Simulation summary

crystal; space group; case; experimental value; theory; remark; result
HfW2N; P4/nmm; -; -; AM05; -; electronic density of states near the Fermi level (within about 0.2 eV) 0.498 states/eV per atom
BiLa; P4/mmm; under 6 GPa pressure; -; TM; -; electronic density of states near the Fermi level (within about 0.2 eV) 0.481 states/eV per atom
Au₄Hf; I4/m; with the lattice vectors of TiAu₄; -; MS1; -; electronic density of states near the Fermi level (within about 0.2 eV) 0.221 states/eV per atom
CuCo₂Hf₄; R-3m; +2.4% [0001] uniaxial strain; -; SCAN; -; electronic density of states near the Fermi level (within about 0.2 eV) 0.895 states/eV per atom
Co2NiPd; P4/nmm; on the lattice of Co2PtPd; -; DFT-r2SCAN; -; "electronic density of states near the Fermi level (within about 0.2 eV) 0.854 states/eV per atom; spin polarization near the Fermi level -65.27 %; maximum spin magnetic moment on a single atom 2.195 μ_B; M_orb for the most magnetic atomic species 0.108 μ_B"
IrRhPb4; P4/mmm; -; -; SCAN; -; electronic density of states near the Fermi level (within about 0.2 eV) 0.405 states/eV per atom
CoFe₂; P-3m1; (0001) in-plane biaxial strain of +1.2%; -; PBEsol+SOC; -; "electronic density of states near the Fermi level (within about 0.2 eV) 0.705 states/eV per atom; maximum spin magnetic moment on a single atom 2.520 μ_B; magnitude of the largest atomic orbital magnetic moment 0.084 μ_B"
ScH₃; R-3c; under 10 GPa pressure; -; revTPSS; -; electronic density of states near the Fermi level (within about 0.2 eV) 0.043 states/eV per atom
Zn₄CsSb₂As; P4/mmm; -; -; DFT-HSE06; -; electronic density of states near the Fermi level (within about 0.2 eV) 0.083 states/eV per atom
CuFe3PtNi; Pm; -; -; LAK; -; "electronic density of states near the Fermi level (within about 0.2 eV) 0.555 states/eV per atom; spin polarization near the Fermi level -55.06 %; maximum spin magnetic moment on a single atom 3.015 μ_B"
Hf3TaTi4; P4/mmm; on the lattice of Hf3TaMn4; -; DFT-PBEsol; -; electronic density of states near the Fermi level (within about 0.2 eV) 1.369 states/eV per atom
PtZr₃Hf₃Sb₂; P-62m; (0001) in-plane biaxial strain of +1%; -; DFT-HSE06; -; "electronic density of states near the Fermi level (within about 0.2 eV) 0.407 states/eV per atom; E(ε) − E(0) 3.408 meV per atom; mean biaxial stress (tension positive) 2.438 GPa"
VZrS₂Se₂; P-3m1; -; -; rev-vdW-DF2; doubtful: the average over energy may be far from the value at the Fermi level itself, and can even change the other way; electronic density of states near the Fermi level (within about 0.2 eV) 0.345 states/eV per atom
Pd₆LaAs; P4/mmm; -; -; DFT-PBEsol; -; "electronic density of states near the Fermi level (within about 0.2 eV) 0.429 states/eV per atom; Hill-averaged shear modulus G_H 32.80 GPa; isotropic Young's modulus in the Voigt–Reuss–Hill (VRH) scheme 91.65 GPa; C11 173.5 GPa; C12 124.8 GPa; C13 140.7 GPa"
Fe4NiGa2; R-3m; -; -; DFT-r2SCAN; -; "electronic density of states near the Fermi level (within about 0.2 eV) 0.481 states/eV per atom; spin polarization near the Fermi level -23.15 %; maximum spin magnetic moment on a single atom 2.619 μ_B"
ReMoS₄; P-6m2; -; -; DFT (LDA); -; "electronic density of states near the Fermi level (within about 0.2 eV) 0.607 states/eV per atom; maximum spin magnetic moment on a single atom 0.000 μ_B"
TaPdTe4; Cm; on the lattice of VPdTe4; -; r2SCAN+rVV10; -; electronic density of states near the Fermi level (within about 0.2 eV) 0.495 states/eV per atom
NiAs-type NbS; -; -3% [1-100] uniaxial strain; -; DFT-r2SCAN; -; "electronic density of states near the Fermi level (within about 0.2 eV) 0.643 states/eV per atom; average Fermi velocity 5.451 10⁵ m/s; E(ε) − E(0) 7.557 meV per atom; stress along the uniaxial loading direction (positive for tension) -5.371 GPa"
Mn₂Ge; P-62m; -; -; AM05+SOC; -; "electronic density of states near the Fermi level (within about 0.2 eV) 0.589 states/eV per atom; maximum spin magnetic moment on a single atom 2.957 μ_B; magnitude of the largest atomic orbital magnetic moment 0.015 μ_B"
Pd₃Co; R-3m; under 5 GPa pressure; Pd3Co (phase not stated) at ambient pressure: ordered moment = 1.92 μB (for Co, neutron diffraction); DFT (LDA); -; "electronic density of states near the Fermi level (within about 0.2 eV) 1.089 states/eV per atom; average Fermi velocity 3.568 10⁵ m/s; spin polarization near the Fermi level -40.57 %; maximum spin magnetic moment on a single atom 1.964 μ_B; M_orb for the most magnetic atomic species 0.114 μ_B"
InLa₂Si₂; C2/m; -; -; vdW-DF-cx; -; electronic density of states near the Fermi level (within about 0.2 eV) 0.469 states/eV per atom
Pt₃Ti; Pmmn; -; -; DFT (LDA); -; electronic density of states near the Fermi level (within about 0.2 eV) 0.442 states/eV per atom
ZnCuO₂; P3m1; -; -; DFT (LDA); -; "electronic density of states near the Fermi level (within about 0.2 eV) 0.703 states/eV per atom; average Fermi velocity 2.098 10⁵ m/s"
Mo₃W₂Ta₃; Pmmm; -; -; revTPSS; -; electronic density of states near the Fermi level (within about 0.2 eV) 0.507 states/eV per atom
ReTe2; P-6m2; -; -; DFT (LDA); -; electronic density of states near the Fermi level (within about 0.2 eV) 0.738 states/eV per atom
CoNi3SiGe; P3m1; at 3 GPa; -; DFT (LDA); -; electronic density of states near the Fermi level (within about 0.2 eV) 0.543 states/eV per atom
HoFe3Au2; P6/mmm; on the lattice of HoFe3Cu2; -; PBEsol+U; -; "electronic density of states near the Fermi level (within about 0.2 eV) 0.925 states/eV per atom; spin polarization near the Fermi level -26.46 %; maximum spin magnetic moment on a single atom 3.807 μ_B"
AlPd₂Ni₃; C2/m; with the lattice vectors of Ni₃Cu₂Al; -; DFT (LDA); -; electronic density of states near the Fermi level (within about 0.2 eV) 0.880 states/eV per atom
2H-NbSe₂; P6₃/mmc; +1% [11-20] uniaxial strain; -; HISS; -; electronic density of states near the Fermi level (within about 0.2 eV) 0.756 states/eV per atom
Mo₂WTe₆; C2/m; (001) in-plane biaxial strain of +2.4%; -; HISS; doubtful: the average over energy may be far from the value at the Fermi level itself, and can even change the other way; electronic density of states near the Fermi level (within about 0.2 eV) 0.395 states/eV per atom
AlRu₄Nb₂Ti; R-3m; -; -; r2SCAN+D3(BJ)-ATM; -; electronic density of states near the Fermi level (within about 0.2 eV) 0.341 states/eV per atom
TiMoSe4; Cmm2; -; -; SCAN+rVV10; -; electronic density of states near the Fermi level (within about 0.2 eV) 0.523 states/eV per atom